First-principles data

- Hf1 O4 Zr1 (010) [Pc, #7], 10.1 Å thick film: HSE06@PBE ionization energy 8.23 eV
- β-MgCl2 [P-3m1, #164], freestanding sheet, 2L: LDA ionization energy 8.36 eV